DFT results

When S hopping along Si⁰-Si³⁺-SiH2(for O) at a Si(111)/SiO2 interface, model E (entry 33: Si-Si 2.43 Å, Si-O-Si 131°) is calculated with PET-MAD (a learned potential), the site energy difference (final site minus initial site) is 0.719 eV and the hopping barrier is 3.73 eV. We ran PET-MAD (a learned potential) on rubidium moving from the NH-substituted O site past Si⁴⁺ to O in non-crystalline SiO2 (model A, Si–O–Si angles of 154° and 141° around site 116) and found that its site energy difference (final site minus initial site) is 0.623 eV and its hopping barrier is 2.87 eV. We ran PET-MAD (a learned potential) on the S jump from O across Si⁴⁺ to substitutional S (replacing O) in model A of amorphous SiO2 (site 144, Si-O-Si bond angles of 174° and 131°) and found that its site energy difference (final site minus initial site) is -2.35 eV and its hopping barrier is 0.0256 eV. When O hopping along Si⁰-Si²⁺-O at a Si(001)/SiO2 interface, model A (entry 30: Si-Si 2.39 Å, Si-O-Si 141°) is calculated with HSE06, the site energy difference (final site minus initial site) is 5.31 eV and the hopping barrier is 5.82 eV. When H migration in charge state +1 along the Si⁰–Si²⁺–O path at the Si(001)/SiO2 interface (model A, entry 20, Si–Si bond length 2.36 Å, Si–O–Si bond angle 139°) is calculated with HSE06 (CP2K, on relaxed structures), the site energy difference (final site minus initial site) is -0.145 eV and the hopping barrier is 1.69 eV. When Si atom hopping along the Si(III)–O–Si(IV) linkage at the interface between Si(110) and SiO2 (structure D, +2.0% strain, crossing 3 with a 125° Si–O–Si angle) is calculated with HSE06 (CP2K, on relaxed structures), the site energy difference (final site minus initial site) is 0.486 eV and the hopping barrier is 1.56 eV. We ran PET-MAD (a learned potential) on the carbon jump from O-site NH via Si⁴⁺ to O, around site 4 (Si-O-Si bond angles 126° and 162°) in model A of the Si(001)/SiO2 interface strained by +4.0% and found that its site energy difference (final site minus initial site) is 1.84 eV and its hopping barrier is 3.27 eV. We ran PET-MAD (a learned potential) on O-to-O hopping of Tl around Si⁴⁺ in model A of the Si(001)–SiO2 interface (site 22, Si–O–Si = 148° and 130°) and found that its site energy difference (final site minus initial site) is 0.805 eV and its hopping barrier is 0.978 eV.